First-principles data

- hydroxyl-covered (0001) face of alpha-Al2O3 bearing 15.3 bridged OH groups per square nanometre, Al atom (bonded to 3 Cl, and to O of the surface) of intact adsorbed AlCl3, adsorbed at a surface density of 0.73 × 10¹⁴ per cm²: r2SCAN ΔSCF on r2SCAN+rVV10 geometries (remark: not checked against measurements) core-level Al 2p3/2 binding-energy shift (relative to Al bonded to 3 Cl in gaseous AlCl3) -3.01 eV, initial-state part of the Al 2p3/2 shift (relative to Al bonded to 3 Cl in gaseous AlCl3) -2.03 eV, final-state (screening) part of the Al 2p3/2 shift (relative to Al bonded to 3 Cl in gaseous AlCl3) -0.98 eV
- clean (110)-oriented RuAl surface, surface Al atom (bonded to 6 Ru and 2 Al, and to F of the adsorbate; 0.1 Å above the adsorbate-free surface's top heavy atom; one of 2 alike) beside reacted XeF2 (split into Xe (on Ru), F (on Al) and F (on Al and Ru)), adsorbed at a surface density of 1.00 × 10¹⁴ per cm²: PBEsol ΔSCF on r2SCAN+rVV10 geometries (remark: its lab check passed, but had no case like this; other products may be lower) core-level Al 2p3/2 binding-energy shift (relative to the substrate's own line) 0.62 eV
- clean (110)-oriented NiAl surface, surface Al atom (bonded to 6 Ni and 2 Al, and to F of the adsorbate; 0.2 Å above the adsorbate-free surface's top heavy atom; one of 2 alike) beside intact adsorbed TiF4, adsorbed at a surface density of 1.08 × 10¹⁴ per cm²: r2SCAN ΔSCF on r2SCAN+rVV10 geometries (remark: its lab check passed, but had no case like this) core-level Al 2p3/2 binding-energy shift (relative to the substrate's own line) 0.57 eV, initial-state part of the Al 2p3/2 shift (relative to the substrate's own line) 0.59 eV, final-state (screening) part of the Al 2p3/2 shift (relative to the substrate's own line) -0.02 eV
- clean (0001) surface of ruthenium, Al atom (bonded to O and 2 C, and to 3 Ru of the surface) of intact adsorbed AlMe2(OiPr), adsorbed at a surface density of 0.99 × 10¹⁴ per cm²: RPBE ΔSCF on r2SCAN+rVV10 geometries (remark: not checked against measurements; at best metastable, as a reacted form is lower) core-level Al 2p3/2 binding-energy shift (relative to Al bonded to O and 2 C in gaseous AlMe2(OiPr), after adding the adsorbate-free surface's work function) -1.62 eV
- gaseous trimethylaluminium dimer (Al2Me6), Al atom (bonded to 4 C; one of 2 alike), isolated, in vacuum: RPBE ΔSCF on r2SCAN+rVV10 geometries (remark: its lab check passed, but lacked some of these elements) core-level Al 2p3/2 binding-energy shift (relative to Al bonded to 3 Cl in gaseous AlCl3) -3.52 eV
- Si(111), with one Cl on each top Si atom, Al atom (in C2H6Al; bonded to 2 C, and to Cl of the surface) of reacted AlMe3 (split into C2H6AlCl (with Cl from the slab, with no bond to the surface) and CH3 (on Si)), coverage 0.87 per nm²: PBEsol ΔSCF on r2SCAN+rVV10 geometries (remark: not checked against measurements; other products may be lower) core-level Al 2p3/2 binding-energy shift (relative to Al bonded to 3 C in gaseous AlMe3) -0.19 eV
- (NH2 + H)/AlN(10-10) (one Al-NH2 bond per top Al, one N-H bond per top N), Al atom (in CH3Al; bonded to C, and to 3 N of the surface) of the adsorbed product of the step N-H* + N-AlMe2* → (N)2AlMe* + CH4 (earlier: AlMe3 monomer binds at N-H and loses Me as CH4), adsorbed at a surface density of 1.08 × 10¹⁴ per cm²: r2SCAN ΔSCF on r2SCAN+rVV10 geometries (remark: its lab check passed, but had no case like this; the product may have lower forms) core-level Al 2p3/2 binding-energy shift (relative to the substrate's own line) 0.14 eV, initial-state part of the Al 2p3/2 shift (relative to the substrate's own line) -0.19 eV, final-state (screening) part of the Al 2p3/2 shift (relative to the substrate's own line) 0.33 eV
- TMS-functionalized α-cristobalite SiO2(101) with 2.4 O-TMS and 2.4 OH per nm², Al atom (bonded to 3 C, and to O of the surface) of intact adsorbed AlMe3, adsorbed at a surface density of 0.61 × 10¹⁴ per cm²: r2SCAN ΔSCF on r2SCAN+rVV10 geometries (remark: not checked against measurements; one of several forms of this termination) core-level Al 2p3/2 binding-energy shift (relative to Al bonded to 3 C in gaseous AlMe3) -2.10 eV, initial-state part of the Al 2p3/2 shift (relative to Al bonded to 3 C in gaseous AlMe3) -1.04 eV, final-state (screening) part of the Al 2p3/2 shift (relative to Al bonded to 3 C in gaseous AlMe3) -1.06 eV
- 0.5 ML O(3-fold hollow)/Mo(110)-(2×1), Al atom (bonded to 3 C, and to O of the surface) of intact adsorbed AlMe3, adsorbed at a surface density of 0.89 × 10¹⁴ per cm²: PBEsol ΔSCF on r2SCAN+rVV10 geometries (remark: not checked against measurements; at best metastable, as a reacted form is lower) core-level Al 2p3/2 binding-energy shift (relative to Al bonded to 3 C in gaseous AlMe3, after adding the adsorbate-free surface's work function) -1.42 eV
- (2×2) phase of fcc-site O on Ir(111) at 1/4 ML coverage, Al atom (in CH3AlCl; bonded to Cl and C, and to O and 2 Ir of the surface) of reacted AlMe2Cl (split into CH3AlCl (on Ir and O) and CH3 (on O)), adsorbed at a surface density of 0.98 × 10¹⁴ per cm²: PBEsol ΔSCF on r2SCAN+rVV10 geometries (remark: not checked against measurements; other products may be lower) core-level Al 2p3/2 binding-energy shift (relative to Al bonded to 2 C and Cl in gaseous AlMe2Cl, after adding the adsorbate-free surface's work function) -1.28 eV
- hydroxylated monoclinic HfO2(-111), with 2.3 terminal OH and 2.3 bridging OH per nm², Al atom (bonded to O and 2 C, and to 2 O of the surface) of intact adsorbed AlMe2(OiPr), coverage 0.76 per nm²: r2SCAN ΔSCF on r2SCAN+rVV10 geometries (remark: not checked against measurements) core-level Al 2p3/2 binding-energy shift (relative to Al bonded to O and 2 C in gaseous AlMe2(OiPr)) -1.14 eV, initial-state part of the Al 2p3/2 shift (relative to Al bonded to O and 2 C in gaseous AlMe2(OiPr)) 0.25 eV, final-state (screening) part of the Al 2p3/2 shift (relative to Al bonded to O and 2 C in gaseous AlMe2(OiPr)) -1.39 eV
- β-Si3N4(0001) surface with 6.0 NH2 and 6.0 NH groups per nm², Al atom (in CH5AlN; bonded to N and C, and to 3 N of the surface) of the adsorbed product of the step N-AlMe2* + NH3 → N-AlMe(NH2)* + CH4 (earlier: AlMe3 monomer binds at N-H and loses Me as CH4), adsorbed at a surface density of 0.67 × 10¹⁴ per cm²: PBEsol ΔSCF on r2SCAN+rVV10 geometries (remark: not checked against measurements; the product may have lower forms) core-level Al 2p3/2 binding-energy shift (relative to Al bonded to 3 C in gaseous AlMe3) -2.42 eV